{"formula": "FeMn2Ni9", "sg": "Cmmm, orthorhombic", "case": "+1% (001) biaxial strain", "xc": "DFT (PBEsol)", "magnetic moment [μB/atom]": 1.23}
{"formula": "Co2Ni2PdPt3", "sg": "Pmm2, orthorhombic", "case": "(100)-plane biaxial strain: -3%, cell clamped out of plane", "xc": "DFT (PBE)", "magnetic moment [μB/atom]": 0.82}
{"formula": "Al2Cr5Ga11", "sg": "Amm2, orthorhombic", "xc": "DFT (PBE)", "magnetic moment [μB/atom]": 0.10}
{"formula": "CoCuIn2", "sg": "P-6m2, hexagonal", "case": "under 3 GPa", "xc": "DFT (PBEsol)", "magnetic moment [μB/atom]": 0.18}